First-principles data

When fergusonite YNbO4 [C2/c] is calculated with LDA (remark: doubtful: it includes the strain energy of another functional's geometry), the ΔH_f is -3.59 eV atom⁻¹.